Calculated properties

compound	space group	system	theory	calculated Eg [eV]
ordered Mg₀.₂₅Cd₀.₇₅Se₀.₇₅Te₀.₂₅	Amm2, no. 38	-	HSEsol	1.44
Ba₂YFe₃O₈	P4/mmm, no. 123	-0.75% biaxial strain in the (100) plane	DFT-r2SCAN	0.00
SZO	R3c, no. 161	-	MS-B86bl	3.97
IrGa₂Al₆	P6̄2m, no. 189	-	DFT-HSE06	0.00
copper(II) oxide	P4₂/mmc, no. 131	+0.75% biaxial strain in the (110) plane	DFT-PBEsol	0.00
Rb₂LiNiF₆	Fm3̄m, no. 225	-	TASK	0.00
W₂HfS₅Te	P3m1, no. 156	-	HSE06+D3(BJ)	0.00
ordered Ga₀.₆Al₀.₄P₀.₈As₀.₂	R3m, no. 160	-	PBE0	2.63
ScNi₂Pt₂Au	Imm2, no. 44	+2.4% biaxial strain in the (001) plane, other dimensions held	DFT-HSE06	0.00
PdSnSe₄	C2/m, no. 12	started as C2/m	rVV10	0.00
CrNb₂CN₂	P3̄m1, no. 164	-	AM05	0.00
MgZn₅SeTe₅	P3m1, no. 156	-	DFT-HSE06	2.26
ordered Mg₀.₂₅Cd₀.₇₅S₀.₇₅Te₀.₂₅	P3m1, no. 156	-	DFT-HSE06	0.87
CaCu₆As₂	P4/mmm, no. 123	+2.25% shear strain between [110] and [001]	SCAN+rVV10	0.00
Mg2PbSe2Te	Cmc21	on the lattice of Mg2CdSe2Te	LMBJ	2.16
LuAuSi	P6̄m2, no. 187	+0.75% uniaxial strain along [0001]	r²SCAN+D4	0.00